Computed values

Crystal; Space group; Case; Method; Result
Co₂Pt₂PdNi; P4mm, no. 99; (001) plane strained biaxially by -0.75%; PBEsol+DMFT; "largest local d moment surviving at long times in the paramagnet 1.536 μ_B; largest instantaneous d-electron local moment 1.876 μ_B; quasi-particle mass in units of the bare band mass 3.115"
arsenic(II) sulfide; C2/c, no. 15; P = 3 GPa; GW (G0W0 from r2SCAN); calculated smallest direct gap 1.892 eV